| compound | space group | system | theory | remark | surface energy [J/m^2] |
|---|---|---|---|---|---|
| hexagonal LaMgGa | #189 | (11-21)-oriented surface | r²SCAN | - | 0.98 |
| tetragonal Ta7C6 | #139 | (110)-oriented surface | r²SCAN | - | 1.74 |
| Sc3Pt | P63/mmc | (30-31) surface | r²SCAN | perhaps lowered by a distortion | 1.28 |
| tetragonal Ti2Mo5Bi2 | #139 | (001)-oriented surface | rev-vdW-DF2 | - | 0.28 |